First-principles data

- scandium-doped HfO₂ in the polar Pca2_1 phase, Sc on 6.25% of cation sites with compensating V_O on 1.56% of O sites, (111) film at -3% biaxial strain, one quasi-random Hf30Sc2O63 cell: r²SCAN+rVV10 mean BEC of Sc 3.91 e, mean BEC of Hf 5.18 e, mean BEC of O -2.59 e
- tetragonal P42/nmc ZrO₂ with Sc substituting 6.25% of the cation sites and charge-compensating vacancies on 1.56% of the O sites, clamped to the polar phase's (111) plane at -3% biaxial strain, in its own lowest orientation, one quasi-random Zr30Sc2O63 cell: r²SCAN+rVV10 (remark: the tetragonal cell is distorted, and is tetragonal only on average) mean BEC of Sc 3.99 e, mean BEC of Zr 5.28 e, mean BEC of O -2.64 e
- scandium-doped Hf₀.₅Zr₀.₅O₂, monoclinic P21/c polymorph, 6.25% cation-site substitution, 1.56% of O sites vacant as compensation, clamped to the polar phase's (001) plane at +1% biaxial strain, in its own lowest orientation, one quasi-random Hf15Zr15Sc2O63 cell: r²SCAN+rVV10 mean BEC of Sc 3.88 e, mean BEC of Hf 5.14 e, mean BEC of Zr 5.22 e, mean BEC of O -2.59 e